DFT results

WMoRh2 [Pmm2], neutral Rh-on-Mo antisite, 32-atom cell / r²SCAN+rVV10+SOC / density of states within about 0.4 eV of the Fermi level 0.687 states/eV per atom